DD-r2SCAN gives an arsenic–beryllium defect pair (As$_\text{Si}$–Be$_\text{Si}$) in 4H-SiC (ground-state configuration in each charge state) (remark: not checked against measurements) a lowest principal value of the elastic dipole (positive if it expands the crystal) (charge 0) of 0.9 eV, a middle principal value of the elastic dipole (positive if it expands the crystal) (charge 0) of 3.1 eV and a highest principal value of the elastic dipole (positive if it expands the crystal) (charge 0) of 3.3 eV. DD-r2SCAN gives a hafnium–nitrogen defect pair (Hf$_\text{Al}$–N$_\text{O}$) in corundum (Al$_2$O$_3$) (ground-state configuration in each charge state) (remark: the supercell may bias an open shell's anisotropy; not checked against measurements) a lowest principal value of the elastic dipole (positive if it expands the crystal) (charge -1, Fermi level at the valence band top) of 14.4 eV, a middle principal value of the elastic dipole (positive if it expands the crystal) (charge -1, Fermi level at the valence band top) of 28.3 eV and a highest principal value of the elastic dipole (positive if it expands the crystal) (charge -1, Fermi level at the valence band top) of 33.5 eV. r²SCAN gives a magnesium–nitrogen defect pair (Mg$_\text{Al}$–N$_\text{O}$) in rhombohedral perovskite LaAlO$_3$ (ground-state configuration in each charge state) (remark: rough, as the host's stress is far from linear; not checked against measurements) a lowest principal value of the elastic dipole (positive if it expands the crystal) (charge +2, Fermi level at the valence band top) of 12.9 eV, a middle principal value of the elastic dipole (positive if it expands the crystal) (charge +2, Fermi level at the valence band top) of 17.9 eV and a highest principal value of the elastic dipole (positive if it expands the crystal) (charge +2, Fermi level at the valence band top) of 35.7 eV. DD-r2SCAN predicts that a barium–strontium defect pair (Ba$_\text{Hf}$–Sr$_\text{Hf}$) in m-HfO$_2$ (ground-state configuration in each charge state) (remark: not checked against measurements) has a lowest principal value of the elastic dipole (positive if it expands the crystal) (charge -2, Fermi level at the valence band top) of 26.3 eV, a middle principal value of the elastic dipole (positive if it expands the crystal) (charge -2, Fermi level at the valence band top) of 37.6 eV and a highest principal value of the elastic dipole (positive if it expands the crystal) (charge -2, Fermi level at the valence band top) of 60.3 eV. HSEsol predicts that an yttrium–hydrogen defect pair (Y$_\text{Hf}$–H$_\text{i}$) in hafnon (HfSiO$_4$) (ground-state configuration in each charge state) (remark: not checked against measurements) has a lowest principal value of the elastic dipole (positive if it expands the crystal) (charge 0) of 11.4 eV, a middle principal value of the elastic dipole (positive if it expands the crystal) (charge 0) of 14.1 eV and a highest principal value of the elastic dipole (positive if it expands the crystal) (charge 0) of 16.2 eV. r²SCAN predicts that a lead atom occupying a zinc lattice site in wurtzite ZnO (ground-state configuration in each charge state) (remark: not checked against measurements) has a lowest principal value of the elastic dipole (positive if it expands the crystal) (charge 0) of 12.6 eV, a middle principal value of the elastic dipole (positive if it expands the crystal) (charge 0) of 12.6 eV and a highest principal value of the elastic dipole (positive if it expands the crystal) (charge 0) of 13.6 eV. r²SCAN predicts that Pt on Si's site next to S on Si's site in diamond cubic Si (Fd-3m) (in its lowest form at each charge) has a lowest principal value of the elastic dipole (positive if it expands the crystal) (charge +1, Fermi level at the valence band top) of -10.5 eV, a middle principal value of the elastic dipole (positive if it expands the crystal) (charge +1, Fermi level at the valence band top) of -2.9 eV and a highest principal value of the elastic dipole (positive if it expands the crystal) (charge +1, Fermi level at the valence band top) of 6.5 eV. HSE06 gives an oxygen–fluorine defect pair (O$_\text{F}$–F$_\text{i}$) in CaF$_2$ (Fm$\bar{3}$m) (ground-state configuration in each charge state) (remark: the supercell may bias an open shell's anisotropy; not checked against measurements) a lowest principal value of the elastic dipole (positive if it expands the crystal) (charge -1, Fermi level at the valence band top) of 5.0 eV, a middle principal value of the elastic dipole (positive if it expands the crystal) (charge -1, Fermi level at the valence band top) of 6.2 eV and a highest principal value of the elastic dipole (positive if it expands the crystal) (charge -1, Fermi level at the valence band top) of 6.2 eV. r²SCAN predicts that Ca on Y's site next to Hf on Y's site in cubic Y2O3 (Ia-3) (in its lowest form at each charge) (remark: the supercell may bias an open shell's anisotropy; unreliable, as a carrier is only weakly bound; not checked against measurements) has a lowest principal value of the elastic dipole (positive if it expands the crystal) (charge -1, Fermi level at the valence band top) of -4.2 eV, a middle principal value of the elastic dipole (positive if it expands the crystal) (charge -1, Fermi level at the valence band top) of -3.6 eV and a highest principal value of the elastic dipole (positive if it expands the crystal) (charge -1, Fermi level at the valence band top) of -0.9 eV. DD-r2SCAN predicts that the phosphorus–vacancy pair (E center) (P$_\text{Ge}$–V$_\text{Ge}$) in diamond-cubic Ge (Fd$\bar{3}$m) (ground-state configuration in each charge state) has a lowest principal value of the elastic dipole (positive if it expands the crystal) (charge 0) of -19.6 eV, a middle principal value of the elastic dipole (positive if it expands the crystal) (charge 0) of -8.8 eV and a highest principal value of the elastic dipole (positive if it expands the crystal) (charge 0) of 1.3 eV. HSE06 gives O on N's site next to Sc on Al's site in wurtzite AlN (P63mc) (in its lowest form at each charge) (remark: not checked against measurements) a lowest principal value of the elastic dipole (positive if it expands the crystal) (charge +1, Fermi level at the valence band top) of 4.6 eV, a middle principal value of the elastic dipole (positive if it expands the crystal) (charge +1, Fermi level at the valence band top) of 7.1 eV and a highest principal value of the elastic dipole (positive if it expands the crystal) (charge +1, Fermi level at the valence band top) of 9.9 eV. r²SCAN predicts that Be on Ga's site next to interstitial F in wurtzite GaN (P63mc) (in its lowest form at each charge) (remark: not checked against measurements) has a lowest principal value of the elastic dipole (positive if it expands the crystal) (charge -1, Fermi level at the valence band top) of -2.6 eV, a middle principal value of the elastic dipole (positive if it expands the crystal) (charge -1, Fermi level at the valence band top) of -0.8 eV and a highest principal value of the elastic dipole (positive if it expands the crystal) (charge -1, Fermi level at the valence band top) of 19.1 eV. HSE06 gives a lanthanum–vacancy defect pair (La$_\text{Zr}$–V$_\text{O}$) in HfZrO$_4$ (Pc) (ordered alloy, lowest-energy configuration for each charge state) (remark: the supercell may bias an open shell's anisotropy; not checked against measurements) a lowest principal value of the elastic dipole (positive if it expands the crystal) (charge 0) of 9.0 eV, a middle principal value of the elastic dipole (positive if it expands the crystal) (charge 0) of 11.8 eV and a highest principal value of the elastic dipole (positive if it expands the crystal) (charge 0) of 13.3 eV. DD-r2SCAN gives a silicon–silicon defect pair (Si$_\text{N}$–Si$_\text{N}$) in beta-Si$_3$N$_4$ (P6$_3$/m) (ground-state configuration in each charge state) (remark: not checked against measurements) a lowest principal value of the elastic dipole (positive if it expands the crystal) (charge -2, Fermi level at the valence band top) of 9.8 eV, a middle principal value of the elastic dipole (positive if it expands the crystal) (charge -2, Fermi level at the valence band top) of 44.1 eV and a highest principal value of the elastic dipole (positive if it expands the crystal) (charge -2, Fermi level at the valence band top) of 59.6 eV. r²SCAN gives an interstitial vanadium atom in baddeleyite (ZrO$_2$) (in the lowest-energy configuration along its migration path) (remark: a rival form or path lies close; the supercell may bias an open shell's anisotropy; not checked against measurements) a lowest principal value of the elastic dipole (positive if it expands the crystal) (charge +2, Fermi level at the valence band top) of -5.4 eV, a middle principal value of the elastic dipole (positive if it expands the crystal) (charge +2, Fermi level at the valence band top) of 10.2 eV and a highest principal value of the elastic dipole (positive if it expands the crystal) (charge +2, Fermi level at the valence band top) of 17.6 eV. DD-r2SCAN predicts that a phosphorus–sulfur defect pair (P$_\text{Si}$–S$_\text{O}$) in quartz (SiO$_2$) (P3$_2$21) (ground-state configuration in each charge state) (remark: not checked against measurements) has a lowest principal value of the elastic dipole (positive if it expands the crystal) (charge -1, Fermi level at the valence band top) of 5.8 eV, a middle principal value of the elastic dipole (positive if it expands the crystal) (charge -1, Fermi level at the valence band top) of 8.3 eV and a highest principal value of the elastic dipole (positive if it expands the crystal) (charge -1, Fermi level at the valence band top) of 12.5 eV. HSE06 gives an interstitial argon atom in rock-salt MgO (in the lowest-energy configuration along its migration path) (remark: a rival form or path lies close; not checked against measurements) a lowest principal value of the elastic dipole (positive if it expands the crystal) (charge 0) of 35.4 eV, a middle principal value of the elastic dipole (positive if it expands the crystal) (charge 0) of 35.4 eV and a highest principal value of the elastic dipole (positive if it expands the crystal) (charge 0) of 36.6 eV. HSE06 gives an interstitial beryllium atom in bixbyite Sc$_2$O$_3$ (in the lowest-energy configuration along its migration path) (remark: not checked against measurements) a lowest principal value of the elastic dipole (positive if it expands the crystal) (charge +2, Fermi level at the valence band top) of 8.2 eV, a middle principal value of the elastic dipole (positive if it expands the crystal) (charge +2, Fermi level at the valence band top) of 8.6 eV and a highest principal value of the elastic dipole (positive if it expands the crystal) (charge +2, Fermi level at the valence band top) of 12.0 eV. DD-r2SCAN gives a tin–vacancy defect pair (Sn$_\text{Ga}$–V$_\text{As}$) in ZB GaAs (ground-state configuration in each charge state) a lowest principal value of the elastic dipole (positive if it expands the crystal) (charge 0) of -11.6 eV, a middle principal value of the elastic dipole (positive if it expands the crystal) (charge 0) of -2.7 eV and a highest principal value of the elastic dipole (positive if it expands the crystal) (charge 0) of 3.8 eV. HSE06 gives a beryllium–vacancy defect pair (Be$_\text{B}$–V$_\text{B}$) in zinc-blende BN (ground-state configuration in each charge state) (remark: the spin is unsure; not checked against measurements) a lowest principal value of the elastic dipole (positive if it expands the crystal) (charge 0) of 6.7 eV, a middle principal value of the elastic dipole (positive if it expands the crystal) (charge 0) of 14.8 eV and a highest principal value of the elastic dipole (positive if it expands the crystal) (charge 0) of 15.1 eV. HSE06 predicts that a chlorine–magnesium defect pair (Cl$_\text{O}$–Mg$_\text{Ga}$) in β-Ga$_2$O$_3$ (ground-state configuration in each charge state) (remark: not checked against measurements) has a lowest principal value of the elastic dipole (positive if it expands the crystal) (charge 0) of 11.6 eV, a middle principal value of the elastic dipole (positive if it expands the crystal) (charge 0) of 13.0 eV and a highest principal value of the elastic dipole (positive if it expands the crystal) (charge 0) of 16.8 eV. HSE06 gives a zinc–zinc defect pair (Zn$_\text{In}$–Zn$_\text{In}$) in cubic In$_2$O$_3$ (ground-state configuration in each charge state) (remark: the pair may not be bound; not checked against measurements) a lowest principal value of the elastic dipole (positive if it expands the crystal) (charge -2, Fermi level at the valence band top) of -6.1 eV, a middle principal value of the elastic dipole (positive if it expands the crystal) (charge -2, Fermi level at the valence band top) of -5.4 eV and a highest principal value of the elastic dipole (positive if it expands the crystal) (charge -2, Fermi level at the valence band top) of -4.7 eV. PBEsol gives an interstitial tantalum atom in cubic BAs (F$\bar{4}$3m) (in the lowest-energy configuration along its migration path) (remark: a rival form or path lies close; not checked against measurements) a lowest principal value of the elastic dipole (positive if it expands the crystal) (charge 0) of 13.9 eV, a middle principal value of the elastic dipole (positive if it expands the crystal) (charge 0) of 13.9 eV and a highest principal value of the elastic dipole (positive if it expands the crystal) (charge 0) of 29.8 eV. PBEsol predicts that an interstitial vanadium atom in zinc-blende SiGe (atomically ordered alloy, minimum-energy site along the migration pathway) (remark: not checked against measurements) has a lowest principal value of the elastic dipole (positive if it expands the crystal) (charge 0) of 0.5 eV, a middle principal value of the elastic dipole (positive if it expands the crystal) (charge 0) of 0.5 eV and a highest principal value of the elastic dipole (positive if it expands the crystal) (charge 0) of 1.7 eV.